Computed values

HSE06 predicts that an atomically thin sheet of GaSbSeTe2 (remark: doubtful) has an electron affinity χ of 4.83 eV.